Simulation summary

When a Mo cluster of 4 atoms on the Si(111) surface, each top Si site bearing a single CH3 (lowest form found, unreacted with the surface) is calculated with DFT (PBEsol) (remark: the same calculation in r2SCAN+rVV10 missed its lab check; an atom lies within the surface; includes the cost of raising sunken adatoms to the surface; rests on an intact structure that is metastable against reacting with the surface), the energy gain per atom on clustering of isolated adatoms (positive if clustering is favorable) is -0.15 eV and the E_detach (one atom to an isolated adatom) is 1.24 eV.